Within r2SCAN meta-GGA, the 48 In atoms in amorphous 4:1:1 indium-gallium-zinc oxide (defect-free, quenched sample 3) (remark: not checked against measurements; a learned potential made the glass) is found to have an initial-state In 1s core-electron binding energy (CEBE) relative to the mean of all In atoms, averaged across the 17 with bonds to 5 O of 0.04 eV and an initial-state In 1s core-electron binding energy (CEBE) relative to the mean of all In atoms, averaged across the 29 with bonds to 6 O of -0.05 eV.